Computed values

Compound  Symmetry  Functional  Remark  Formation energy per atom [eV atom⁻¹]  experimental value
AgGa5S4Se4  P-42m  PET-OMat-S (machine-learned potential)  -  -0.58  -
hafnium tantalum nitride HfTa3N4  Pmmm  LDA  -  -1.53  -
Sc-Ti-Mn-Au compound Sc2TiMnAu8  I4/mmm  PET-OMat-S (machine-learned potential)  -  -0.56  -
RbZnAs  P-6m2  LDA  -  -0.42  -
V6N2O  P-31m  r2SCAN  -  -1.11  -
tin lead oxide SnPb3O6  R3  SevenNet-0 (machine-learned potential)  -  -1.01  -
barium strontium magnesium sulfide Ba2SrMgS4  Cmmm  WC  doubtful: it includes the strain energy of another functional's geometry  -1.82  -
hafnium sulfide Hf5S  C2/m  GAM  -  -0.08  -
kesterite Cu2ZnSnSe4  -  HSE06  -  -0.53  formation enthalpy -391.91 kJ/mol (298 K, calorimetry from elements)
Sr-Cu-Bi compound SrCuBi  P-6m2  rMS-RPBEl  doubtful: it includes the strain energy of another functional's geometry  -0.51  -
magnesium vanadium aluminum carbide MgV4AlC2  P-6m2  PBEsol  -  -0.44  -
Sr2BiSbO6  C2/m  r2SCAN+D4  -  -2.27  -